Computed values

rhombohedral Bi2CaO6Zr (R3), neutral Ca interstitial (Ca_i), 30-atom cell / HSE06 / computed largest eigenvalue gap in the neighborhood of the Fermi level: 2.090 eV / computed HOMO-LUMO gap: 2.090 eV
tetragonal AgGaMg2Se4 (I-42m), (1 0 0) face, 8.9 Å film / HSE06 / mean nearest-neighbor separation: 2.433 Å / slab thickness between the outermost nuclei: 9.257 Å / shortest nearest-neighbor distance: 2.329 Å
NiSe, slab model of the (110) surface, about 9 Å thick, with S for the outermost Se / PBEsol / electronic density of states near the Fermi level (within about 0.2 eV): 0.909 states/eV per atom
orthorhombic Au3InSn (Pmmn) / PBEsol / enthalpy of formation: -0.2 eV atom⁻¹
Ra2ZnBi2 (Ibam) / HISS / me*: 0.51 m_e
monoclinic AgF4Mg (P2_1/c), neutral H at an interstitial site (H_i), 24-atom cell, from the pure elements / HSE06 (remark: doubtful: it includes the strain energy of another functional's geometry) / ΔEf: -2.1 eV
LaIrAs2 (R-3m), (11-20) surface, 10.2 Å film / PBEsol / E_surf: 1.3 J/m^2
Co3Si7 (Im-3m), In substituting for Si (4-fold site), 1 in 28 / SCAN+rVV10 (remark: doubtful: it includes the strain energy of another functional's geometry) / substitutional energy: 0.9 eV
orthorhombic N5Nb3TaV (Amm2), neutral N vacancy (Vac_N) (site 1 of 5), 50-atom cell, from the pure elements / PBEsol / ΔEf: 4.0 eV
orthorhombic CaMg2Pt (Pnma), neutral Ca antisite on the Pt site (Ca_Pt), 32-atom cell / r2SCAN / electronic density of states near the Fermi level (within about 0.4 eV): 0.483 states/eV per atom
InSiTe3 (P-31m), S substituting for Te, 1 in 18 / r²SCAN+D3(BJ)-ATM / computed largest eigenvalue gap in the neighborhood of the Fermi level: 0.666 eV / computed HOMO-LUMO gap: 0.666 eV
tetragonal Ag4Au (I4/m), (1 1 0) face, 4.5 Å film / HSE06 (remark: doubtful) / work function φ: 4.1 eV